TiMn4Te4 [I4/m] / MACE-MPA-0 (machine-learned potential) / volume 21.4 Å³ per atom
Ag1 Mg1 Sr1 [#62], (001) face, 8.8 Å slab / HSEsol / work function 2.62 eV
Fr2 Pd3 Te4 [#69], (110) face, 6.0 Å slab / DFT-PBEsol / ionization potential 3.28 eV
Ge1 Si7 [#115], substitutional Bi on the Ge site, substituted fraction x = 1/4 / DFT-PBEsol / substitution energy 1.49 eV
Al1 Ga3 In1 P5 [#8] / MACE-MPA-0+D3(BJ) (machine-learned potential) / longitudinal speed of sound in a polycrystal 5.916 km/s / transverse speed of sound in a polycrystal 3.172 km/s / elastic Debye temperature 380.2 K
Sc6 Si1 Sn2 [#189] / DFT-r2SCAN / formation energy -0.67 eV per atom
Mo3 Ni1 [#223] / mBEEF / density of states within about 0.4 eV of the Fermi level 1.047 states/eV per atom
Sc3GaO [P63/mmc] / SevenNet-l3i5 (machine-learned potential) / volume 16.8 Å³ per atom